{"formula": "elementary step CHCCH* → CHC* + CH* on HfN(100) with mixed Hf/N termination", "xc": "rev-vdW-DF2", "remark": "not checked against measurements", "surface reaction energy ΔE, each adsorbate in its own cell [eV]": 1.33}
{"formula": "stepped Ni(100) surface with a single Ag adatom at a close-packed step", "xc": "transition-state theory on RPBE", "remark": "the same calculation in r2SCAN+rVV10 missed its lab check on barriers; only a scale, as the barrier is under 3 kT", "rate constant k(400 °C) per path for hops along the step's lower edge [s⁻¹]": 1.2e+11}
{"formula": "Ni at the Ru(0001)/Si-terminated 3C-SiC(111) coincidence interface", "case": "one solute atom per 0.76 nm², matched at 4:3 surface cells, rotated by 30°, SiC strained by 1.4% and 1.4%", "xc": "RPBE", "remark": "not checked against measurements; an idealized interface, with no sites tried inside the SiC", "energy change on moving the solute from a substitutional site in bulk Ru to the most stable segregation site [eV]": -0.52}
{"formula": "glassy SiO₂ of low density", "case": "reaction Si-O + HCl → Si-Cl + H-O of one molecule with one Si-O bond, at one 1.63 Å bond picked as typical, with the attacked Si bonded to 4 O, and the leaving O to 2 Si at an angle of 127° to the bond, before the molecule comes", "xc": "r²SCAN+rVV10", "remark": "the glass is a bond-switching model", "Bader charge on the attacked Si atom [e]": 3.26, "Bader charge q(O) of the leaving atom [e]": -1.62}
{"formula": "HfSi2", "sg": "Cmcm", "case": "free-standing 0.92 nm diameter [001] nanowire, 15 atoms per repeat, as Hf5Si10", "xc": "PBEsol on rescaled r²SCAN geometries", "remark": "not checked against measurements; partly reconstructed from the ideal cut", "energy per atom relative to the bulk crystal at 0 K [eV/atom]": 0.935, "effective surface energy γ_eff at 0 K (excess energy per nominal area) [J/m^2]": 2.16}
{"formula": "hexagonal boron nitride", "case": "nearest-neighbor Hᵢ–Be_B pair, at the measured lattice, charge 0, atom: N with 2 B at 1.40 to 1.41 Å and 1 Be at 1.54 Å, 1.5 Å from the defect", "xc": "HSE06 ΔSCF on r²SCAN geometries", "remark": "such values missed their lab check", "N 1s binding energy shift with respect to the pristine bulk [eV]": -1.41}
{"formula": "Al(CH₃)₃(ads) → Al(CH₃)₂(ads) + CH₃(ads) on Al₃Ti(110) (Al termination, F precoverage 15.0 nm⁻²)", "case": "1.4 nm² cell", "xc": "harmonic transition-state theory on RPBE//rev-vdW-DF2", "remark": "the surface itself rearranges; the layer has a lower arrangement that the search missed; the saddle has no imaginary mode on a rigid slab; may include a further rebuilding of the surface; the saddle is mainly another motion than the bond's breaking", "lg(k_fwd/s⁻¹) at 200 °C": 0.6, "lg(k_fwd/s⁻¹) at 300 °C": 2.5, "lg(k_fwd/s⁻¹) at 400 °C": 3.8}
{"formula": "bond scission of adsorbed HCO that gives CO* and H* on rhodium (100)", "xc": "harmonic transition-state theory on RPBE//rev-vdW-DF2", "lg(k_fwd/s⁻¹) at 200 °C": 9.4, "lg(k_fwd/s⁻¹) at 300 °C": 10.1, "lg(k_fwd/s⁻¹) at 400 °C": 10.7, "common logarithm of the rate constant of the back reaction in s⁻¹ per site, at 300 °C and unit coverages": 0.3}
{"formula": "Si-Si bond cleavage in SiF₃-Si(OH)₃ (a cluster model of silicon) by OH⁻ in aqueous solution", "case": "3 further explicit waters, etchant at 1 mol/L, associative path", "xc": "PBE0-D3(BJ)/SMD//B3LYP-D4", "remark": "this method missed its lab check", "free energy of the pre-reaction complex with respect to the isolated reactants at 25 °C [kJ mol⁻¹]": -35.9, "Gibbs free energy of the first transition state (Si-O bond formation and 2 H transfers) relative to the separated reactants at 25 °C [kJ mol⁻¹]": -17.8, "ΔG(separated reactants → intermediate adduct) at 25 °C [kJ mol⁻¹]": -71.8, "G_rel(TS2) for Si-Si scission and H transfer (T = 25 °C, isolated reactants = 0) [kJ mol⁻¹]": 21.3, "G_rel of the product complex (25 °C, reference: infinitely separated reactants) [kJ mol⁻¹]": -189.8}
{"formula": "In-Zn-O in the amorphous phase (In:Zn at. ratio 1:5)", "case": "Zn atom (bonded to 4 O; 3.70 Å from the defect) at an O vacancy (charge 0; the missing O was bonded to 2 In and 2 Zn; nearest metals In at 1.2 Å, Zn at 2.0 Å, In at 2.5 Å, Zn at 2.7 Å and Zn at 3.6 Å)", "xc": "r²SCAN", "remark": "such values missed their lab check; a learned potential made the glass", "⁶⁷Zn quadrupole coupling constant (C_Q) [MHz]": -22.8, "EFG asymmetry parameter η": 0.10}
{"formula": "gas-phase oxidative addition Ru(C2H5)Cp(CO) + HF → RuH(C2H5)CpF(CO)", "xc": "ωB97M-V//ωB97X-D3(BJ)", "κ_Eck at 100 °C for the highest-lying TS": 2.1, "κ_Eck at 200 °C for the highest-lying TS": 1.6, "κ_Eck at 300 °C for the highest-lying TS": 1.4, "κ_Eck at 400 °C for the highest-lying TS": 1.3}
{"formula": "amorphous Ga-Zn oxide (Ga:Zn = 1:2)", "case": "O atom (bonded to 1 Ga and 2 Zn; to 1 Ga and 3 Zn without the defect; 3.45 Å from the defect) at interstitial H (charge -1; as a hydroxyl; nearest metals Zn at 2.2 Å, Zn at 2.4 Å, Zn at 2.4 Å, Zn at 2.5 Å and Zn at 2.6 Å)", "xc": "r²SCAN", "remark": "such values missed their lab check; a learned potential made the glass; metals trap two of the electrons, and in HSE06 such forms are almost never as stable as charge +1; includes a lasting rearrangement of the glass; the sign means little, as η is near 1", "¹⁷O NMR quadrupolar coupling parameter C_Q [MHz]": 3.94, "EFG asymmetry parameter η": 0.96}
{"formula": "pristine Mo(211)", "case": "recoil ejection of Mo from the surface, kick along the outward normal to the Mo atom, which has 12 Mo-Mo bonds to the surface and lies 1.05 Å below the highest atom, 0.97 nm² cell at 0 K", "xc": "r²SCAN molecular dynamics", "remark": "this method missed its lab check on differences between elements' cohesive energies; from the kinematics of one elastic head-on hit from behind, so not a sputtering threshold", "E_min for He ions to deliver the threshold recoil [eV]": 57.8, "E_min for Ne ions to deliver the threshold recoil [eV]": 15.5, "E_min for Ar ions to deliver the threshold recoil [eV]": 10.7, "E_min for Kr ions to deliver the threshold recoil [eV]": 8.93, "E_min for Xe ions to deliver the threshold recoil [eV]": 9.11, "minimum electron kinetic energy needed to reach the recoil threshold [keV]": 300}
{"formula": "amorphous InGaZnO4 of low density (4.75 g/cm³)", "case": "O atom (neighbours Ga at 1.77 Å (which has 4 O), Ga at 1.79 Å (4 O); 2.46 Å from the defect) at an O vacancy (charge 0; the missing O was bonded to 1 In, 2 Ga and 1 Zn; nearest metals Ga at 1.6 Å, In at 2.1 Å, Ga at 2.2 Å, Zn at 2.5 Å and Ga at 2.9 Å), 1 eV broadening, energy scale calibrated to ZnO's measured peak", "xc": "r²SCAN with a full core hole", "remark": "such values missed their lab check; a learned potential made the glass", "energy position of peak 5 of 5 in the O K-edge X-ray absorption near-edge structure [eV]": 545.1}
{"formula": "adsorbed SiF₂N(CH₃)₂ on Si-terminated Mo₅Si₃(110)", "xc": "r²SCAN+rVV10//rev-vdW-DF2", "remark": "the same calculation in rev-vdW-DF2 missed its lab check", "formation energy, gas references CH₄, NH₃, SiH₄, HF and H₂ [eV]": -2.54}
{"formula": "Si(100)-(2×1), with one H on each dimer atom", "case": "etch step (*Si)2(*SiH)SiF + HF(g) → (*Si)(*SiH)SiF2 + *SiH (HF breaking the Si-Si back bond; doped with P; P in place of a subsurface Si, two bonds from the site), 1.18 nm² cell", "xc": "HSE06-D3(BJ)//r²SCAN+rVV10", "remark": "not checked against measurements; a state is metallic, and so sensitive to the k-mesh; for very heavy doping, and the dopant's effect is uncertain by about 0.1 eV; its electronic state is in doubt", "ΔE_rxn from isolated reactants to product [eV]": -0.47}
{"formula": "gaseous bismuth trichloride (BiCl3)", "case": "Cl atom (bonded to Bi; one of 3 alike), isolated molecule", "xc": "all-electron r²SCAN ΔSCF on r²SCAN+rVV10 geometries", "remark": "its lab check passed, but lacked some of these elements", "Cl 2p3/2 core-level shift (CLS) from the line of Cl bound to H in gas-phase HCl [eV]": -1.97}
{"formula": "Ge(100) (2×1) dimer surface, one OH and one H per dimer, OH on the same-side atom of successive dimers", "case": "reaction O-H* + SiH(NMe2)3 → O-SiH(NMe2)2* + HNMe2 (first ligand exchange), 1.28 nm² cell", "xc": "r²SCAN+rVV10", "zero-point vibrational energy (ZPVE) correction to the barrier height, measured from the adsorbed state [eV]": 0.03, "ZPE(TS) − ZPE(separated reactants) [eV]": 0.06, "ΔE_ZPE of adsorption, prior to reaction [eV]": 0.03, "zero-point vibrational contribution to the energy of reaction, from isolated reactants to isolated products [eV]": 0.01}
{"formula": "reactant-side complex (gas-phase protolysis, Ti(OH)₃I + H₂O → Ti(OH)₄ + HI)", "case": "singlet", "xc": "ωB97M-V//ωB97X-D3(BJ)", "remark": "not checked against measurements", "enthalpy relative to the separated reactants at 298 K [kJ mol⁻¹]": -39.7}
{"formula": "SiH₃CH₃(ads) → SiH₂CH₃(ads) + H(ads) on Mo₃Si(110) (Si termination, Si precoverage 17.7 nm⁻²)", "case": "1.35 nm² cell", "xc": "RPBE//rev-vdW-DF2", "remark": "the surface itself rearranges; the layer rearranges into a lower form than its reference; the search may have missed a lower arrangement of the layer", "reverse activation barrier from the separately adsorbed products [eV]": 1.39}
{"formula": "the reaction H2* + Br* → HBr* + H* on Si-terminated ZrSi2(021) (axes c < a < b)", "xc": "harmonic transition-state theory on optB88-vdW//rev-vdW-DF2", "remark": "the same calculation in rev-vdW-DF2 missed its lab check on barriers", "base-10 logarithm of the per-site forward rate constant in s⁻¹ at 200 °C and unit coverages": -0.8, "base-10 logarithm of the per-site forward rate constant in s⁻¹ at 300 °C and unit coverages": 1.5, "base-10 logarithm of the per-site forward rate constant in s⁻¹ at 400 °C and unit coverages": 3.2, "common logarithm of the rate constant of the back reaction in s⁻¹ per site, at 300 °C and unit coverages": 10.0}
{"formula": "vitreous Zn₂SiO₄", "case": "reaction Si-O + H2 → Si-H + H-O of one molecule with one Si-O bond, at one 1.6 Å bond picked as typical, with the attacked Si bonded to 4 O, and the leaving O to 1 Si and 2 Zn at angles of 96° and 149° to the bond", "xc": "rev-vdW-DF2 on r²SCAN+rVV10 geometries", "remark": "barely checked against measurements; a learned potential made the glass; other bonds change too; probably about 0.2 eV too low, to judge by coupled cluster on molecules; the search is unsure in glasses with a metal; reducing the cations instead may be far more favourable; the attacked bond doesn't fully break", "ETS (vs. free gas + empty glass) [eV]": 1.74, "energy barrier relative to the most stable pre-reaction complex at the bond [eV]": 1.55}
{"formula": "(0001)-oriented β-Si₃N₄ covered by NH₂ and NH species at respective areal densities of 6.0 and 6.0 per nm²", "case": "etch step (*N)2(*NH)SiCl + HCl(g) → (*N)(*NH)SiCl2 + *NH (HCl breaking the Si-N back bond (to *N)), 1.50 nm² cell", "xc": "rev-vdW-DF2//r²SCAN+rVV10", "remark": "r2SCAN+rVV10 missed its lab check on barriers; a higher saddle may lie on the way; the saddle covers only part of the step", "transition-state energy relative to the separated reactants [eV]": 1.89, "reverse activation energy from an intermediate [eV]": 0.12}
{"formula": "reaction N2H4* → 2 NH2* on Ru(10-15) precovered with 2.4 Me-amd per nm²", "case": "1.69 nm² cell, Me-amd: N,N'-dimethylacetamidinate", "xc": "harmonic transition-state theory on rev-vdW-DF2", "remark": "this method missed its lab check on clean surfaces' barriers; any barrier to entering the layer is left out", "log10 of the reactive sticking coefficient at 300 °C, neglecting site blocking by the layer": 0.0}